First-principles data

amorphous indium gallium zinc oxide with an atomic ratio of In:Ga:Zn = 2:1:1, Zn atom (bonded to 5 O at 1.95 to 2.44 Å), melt-quench model no. 2, without defects by r²SCAN (remark: such values missed their lab check; a learned potential made the glass; the sign means little, as η is near 1) => C_Q(⁶⁷Zn) 26.4 MHz, electric-field-gradient (EFG) asymmetry η 0.91
a-SiO₂ with 4.1 surface OH sites per nm², band of the rock of CH3 bonded to Si (mixed with the antisymmetric Si-C stretch of CH3 bonded to Si; the 2nd highest in wavenumber of 3 such; 2 modes per cell) at the reacting site after the step O-H* + SiMe3(OEt) → O-SiMe3* + EtOH, slab model with a cell area of 1.5 nm² by rev-vdW-DF2 (remark: not checked against measurements; one small patch, and a learned potential made the glass; the product may have lower forms) => I_IR per cell (E ⊥ surface) 11 km/mol
Al₀.₇₅Sc₀.₂₅N:Mg,O (rock salt, Mg cation fraction 2.08%, O anion fraction 2.08%), unstressed, disorder represented by a single Al₃₅Sc₁₂MgN₄₇O quasirandom cell by HSE06 on r2SCAN+rVV10 geometries (remark: the same calculation in r2SCAN+rVV10 missed its lab check) => relative energy with respect to the wurtzite phase 152.7 meV per formula unit
regular Si-O bond near the interface of HfO2/SiO2 on Si0.75Ge0.25(001) strained to Si, 0.5 Å into the amorphous SiO2 from interface 1, the upper (001) face of Si0.75Ge0.25 against SiO2, total charge 0, reaction: Si-O + NH3 → Si-NH2 + H-O by HISS (remark: one path at one site in one model; may include a change elsewhere in the stack; the products have a lower arrangement; not checked against measurements) => E_a,rev 0.69 eV, total-energy change from initial to final state 2.44 eV
an extra Cu atom in amorphous TiO2, Fermi level at mid-gap by HSE06 on r2SCAN geometries (remark: not checked against measurements; a learned potential made the glass) => stable charge state q 2 e
AlNi in Pm3̄m, self-supporting film (orientation (110), thickness 1.42 nm), 7-atomic-layer film with current flowing along [11̄0] at 300 K by PBEsol on rescaled r2SCAN geometries (remark: not checked against measurements) => ballistic conductance normalised to width 17.2 G₀/nm, area-normalized ballistic conductance 0.938 ×10¹⁵ S/m², ballistic conductance per unit area relative to bulk 0.910, electrical conductivity normalized to the bulk value for the same constant relaxation time 0.784
Nb2N in P-31m, W on Nb's site, rich limits set by the pure elements or spontaneous vacancies, ignoring other compounds by optB86b-vdW on r2SCAN geometries (remark: not checked against measurements) => W impurity formation energy in the Nb-rich limit, referenced to bulk W 1.22 eV, W impurity formation energy in the N-rich limit, referenced to bulk W -0.36 eV
slab model of the orthorhombic Pca21 HfO₂ (100) surface (free-standing, 6 cation layers), polar axis c, 1×2 cell, bare, doped with 1 Si for Hf per 51 Å² cell, dopants in the second cation layer by LDA on r2SCAN+rVV10 geometries (remark: not checked against measurements; the doped film is only metastable) => Si solution energy E_sol (α-cristobalite as source, monoclinic HfO₂ as by-product) 0.289 eV per Si, Δ(E_vac,near − E_vac,far) on doping (faces near to and far from the dopants) -0.20 eV
C₂H₂ on the Ru(0001) surface covered by one monolayer of H occupying fcc threefold hollows, coverage 0.99 per nm², reacted: C2H3 (with H from the surface, on Ru) by RPBE (remark: not checked against measurements; other products may be lower) => adsorption energy of the reacted state relative to the gas-phase molecule (negative if exothermic) -1.20 eV
Tl₃Lu in Pm3̄m by RPBE + Boltzmann transport with electron-phonon scattering (remark: the same calculation in r2SCAN missed its lab check on Hall coefficients for a constant mean free path) => 295 K ordinary Hall coeff. (low field, − for electrons, + for holes) -1.58 ×10⁻¹⁰ m³/C, lattice-scattering-limited Hall mobility at 295 K 6.8 cm² V⁻¹ s⁻¹
CH2CH adsorbed on Ir(111) precovered with 7.8 CH per nm², 1.03 nm² cell by r2SCAN+rVV10//rev-vdW-DF2 (remark: the same calculation in rev-vdW-DF2 missed its lab check on clean surfaces; an adsorbed state may be short-lived) => weakening of adsorption relative to the clean surface (positive if weaker) 0.43 eV
w-Al₀.₆₇Sc₀.₃₃N:Y with Y at 8.33% of cation sites, (0001) film, in-plane biaxial strain -1%, a single quasi-random Al₂₈Sc₁₆Y₄N₄₈ configuration, best (lowest) unconstrained path found for reversing P in 48 f.u. by HSE06 on r2SCAN+rVV10 geometries (remark: not checked against measurements) => activation barrier for ferroelectric switching 65.8 meV per formula unit
amorphous SiO2 between Mo(110) electrodes with 1.8 more O per nm², Mo atom (bonded to 1 O at 2.22 Å, 10 Mo at 2.66 to 3.30 Å and 1 Si at 2.97 Å; in the electrode's outer plane) in a stack by PBEsol ΔSCF on r2SCAN geometries (remark: atoms' shifts narrowly missed their lab check; one small model of the interface; the stack has a lower, rebuilt form) => Mo 3d5/2 XPS peak position in binding energy (E_F = 0, calibrated to one measured peak) 228.16 eV, XPS binding-energy shift of Mo 3d referenced to the average line in the electrode's interior 0.04 eV, initial-state contribution to the Mo 3d core-level shift relative to the mean line inside the electrode 0.19 eV, Mo 3d final-state shift (screening part only) relative to the electrode-interior mean -0.15 eV
amorphous indium gallium zinc oxide with an atomic ratio of In:Ga:Zn = 3:2:1, O atom (bonded to 2 In, 1 Ga and 1 Zn; 2.67 Å from the defect) at interstitial H (charge -1; as a hydroxyl; nearest metals In at 2.6 Å, In at 2.7 Å, In at 2.9 Å, In at 2.9 Å and Ga at 3.2 Å) by LAK on r2SCAN geometries (remark: such values missed their lab check; a learned potential made the glass; it may ionize in a larger cell; metals trap two of the electrons, and in HSE06 such forms are almost never as stable as charge +1) => ¹⁷O QCC (C_Q) -2.95 MHz
amorphous InGaZnO₄ with a low mass density of 5.53 g cm⁻³, O atom (neighbours Zn at 1.88 Å (which has 3 O), Ga at 1.89 Å (4 O), Zn at 2.07 Å (4 O), Zn at 2.09 Å (4 O); 2.21 Å from the defect) at an O vacancy (charge +2; the missing O was bonded to 2 Ga and 3 Zn; nearest metals Zn at 2.1 Å, Ga at 2.2 Å, Zn at 2.4 Å, Zn at 2.4 Å and Ga at 2.8 Å) by LAK ΔSCF on r2SCAN geometries (remark: not checked against measurements; a learned potential made the glass; includes a lasting rearrangement of the glass; without the cell's charged background, about 0.2 eV higher per unit of positive charge) => O 1s core-level binding energy shift relative to the O average in the defect-free film 1.09 eV
zinc-blende SiC, complex formed by a C vacancy defect and a substitutional N impurity at the C site, 3C polytype, charge 0, spin 1/2, about Cs symmetry, nucleus: C with 4 Si at 1.87 to 2.02 Å, 3.43 Å from the atom with the most spin, mean of 2 alike by r2SCAN on HSE06 geometries => local spin population from Voronoi analysis 0.051 electrons
reaction cyclo[CH₂CH₂CH₂CH₂CH₂CH₂]* → cyclo[CH₂CH₂CH₂CH₂CH₂CH]* + H* on Si-terminated Mo₅Si₃(110) by harmonic transition-state theory on RPBE//rev-vdW-DF2 (remark: no saddle was found on the path) => common logarithm of the rate constant of the back reaction in s⁻¹ per site, at 300 °C and unit coverages 1.0, log10 of the reaction probability per gas-surface collision at 300 °C -16.3
NbSi₂ in P6₂22, substitutional Ti impurity at the Nb site by r2SCAN + defect scattering theory (remark: not checked against measurements) => direction-averaged residual resistivity per atomic percent in the dilute limit 10.7 μΩ cm per at.%, specific residual resistivity along the a axis (dilute limit) 13.8 μΩ cm per at.%, c-axis residual resistivity per atomic percent in the dilute limit 4.50 μΩ cm per at.%
the gas-phase dissociative ionization e⁻ + AlH3 → AlH2⁺ + H + 2 e⁻ by CCSD(T)//ωB97X-D3(BJ) (remark: not checked against measurements) => 0 K thermochemical limit for the reaction 10.69 eV
Mo(CH₃NCH₂)(N(CH₃)₂) adsorbed on the Mo(111) surface by r2SCAN+rVV10//rev-vdW-DF2 (remark: the same calculation in rev-vdW-DF2 missed its lab check) => E_form using solid Mo and CH₄, NH₃ and H₂ gases as references 1.58 eV
bare TiN(100), ordered monolayer of the alkyne C14H26 (R-C≡CH → RCC* + ½ H2, R = dodecyl) by BEEF-vdW on rev-vdW-DF2 geometries (remark: this kind of calculation missed its lab check) => surface coverage that minimizes the energy per molecule (out of 3.2, 3.74 and 4.48) 4.48 molecules/nm²
Ni₂CaP₂ in I4/mmm by TASK (remark: not checked against measurements) => ballistic conductance per unit area across the (001) plane 0.664 ×10¹⁵ S/m², ballistic conductance per unit area across the (100) plane 0.573 ×10¹⁵ S/m², ballistic conductance per unit area across the (110) plane 0.567 ×10¹⁵ S/m², ballistic conductance per unit area across the (101) plane 0.593 ×10¹⁵ S/m², ballistic conductance per unit area across the (111) plane 0.572 ×10¹⁵ S/m², direction-averaged specific Sharvin conductance 0.611 ×10¹⁵ S/m²
SiH2I2 adsorbed on bare θ-TaN(0001), ending in Ta, coverage 1.12 per nm², reacted: split into SiH2 (on Ta) and 2 × I (on Ta), 2 I-Si bonds opened by rev-vdW-DF2 (remark: the surface is metastable, as it has a lower form) => shortest bond from adsorbate Si to surface Ta 2.52 Å
the gas-phase dissociation TeOF → TeF + O by CCSD(T)//ωB97X-D3(BJ) (remark: not checked against measurements) => bond strength (BDE, 0 K) 3.93 eV
amorphous Si₃N₄ (4.3 NH₂ and 4.3 NH per nm²) relative to amorphous SiO₂ (4.1 OH per nm²), initial uptake of HfCl4 after the inhibitor acetic acid (100 Pa; a layer with a one-molecule gap in each cell wherever it stays), gas-phase precursor at a pressure of 10 Pa by transition-state theory on optB88-vdW//r2SCAN+rVV10 (no better than guessing on published processes) (remark: r2SCAN+rVV10 missed its lab check on sticking probabilities; first steps on ideal surfaces, not a film's selectivity; one patch of a glass that a learned potential made; the slab has a lower form; this approach missed its lab check on selectivity; uptake on Si3N4 may be too high; uptake on SiO2 may be too low) => log10 of the uptake rate ratio of Si₃N₄ to SiO₂ at 150 °C 0.0
Te-doped InAs (F-43m, 6.6×10²⁰ cm⁻³, 3.7% of As sites substituted), ordered doping with neutral centers, lattice parameters constrained to undoped r2SCAN+rVV10 values, excluding spin-orbit coupling by HSE06 on r2SCAN geometries (remark: not checked against measurements) => shift of the valence band maximum on doping, referenced to the host atomic cores -0.062 eV, VBM spectral weight 99 %, Te contribution to the valence band maximum 2.8 %, conduction-band shift ΔE_c relative to the undoped crystal, aligned at the host cores -0.050 eV, spectral weight retained by the conduction band edge 99 %, Te character at the bottom of the conduction band 1.1 %
one Re atom on suspended single-layer 1H-MoS₂ with two vertically aligned S vacancies, one per face by RPBE on r2SCAN+rVV10 geometries (remark: the same calculation in r2SCAN+rVV10 missed its lab check; a second code binds it more weakly) => binding energy at the most stable site, relative to the free atom (positive = bound) 3.47 eV, E_TS − E_free atom for penetration through the sheet -1.04 eV
isolated Cu adatom on Ta(110) whose top layer contains Pd at a fraction of 1/4 by transition-state theory on r2SCAN+rVV10 (remark: not checked against measurements; the added element's arrangement is assumed) => Γ_hop per path in the easiest direction at 25 °C 150000 s⁻¹, Γ_hop per path in the easiest direction at 100 °C 4.1e+06 s⁻¹, Γ_hop per path in the easiest direction at 250 °C 1.8e+08 s⁻¹, Γ_hop per path in the easiest direction at 400 °C 1.4e+09 s⁻¹
gas-phase dissociative ionization e⁻ + AlCl2(NEt2) → AlCl(NEt2) + Cl⁺ + 2 e⁻ by ωB97M-V//ωB97X-D3(BJ) (remark: not checked against measurements) => 0 K thermochemical limit for the reaction 18.19 eV
isolated neutral Ni–Sb atom pair, lowest-energy electronic solution found, classical scattering integral over the repulsive part of the pair potential, energy as E_CM by scalar-relativistic MP2 (remark: not checked against measurements; far from CCSD(T), as second order isn't enough) => diffusion cross section at 100 eV 4.32 Å², diffusion cross section at 300 eV 2.80 Å²
gas-phase ion-pair formation e⁻ + Cu(acac)(CO) → Cu(CO)⁺ + acac⁻ + e⁻, acac: acetylacetonato by B2GP-PLYP-D3(BJ)//ωB97X-D3(BJ) (remark: not checked against measurements) => 0 K thermochemical limit for the reaction 8.56 eV
w-Al₀.₆₇Sc₀.₃₃N:Gd with Gd at 16.7% of cation sites, unstressed, disorder represented by a single Al₂₄Sc₁₆Gd₈N₄₈ quasirandom cell by HSE06 (remark: this method missed its lab check; 4f levels left out) => calculated bandgap (counting any defect levels) 3.87 eV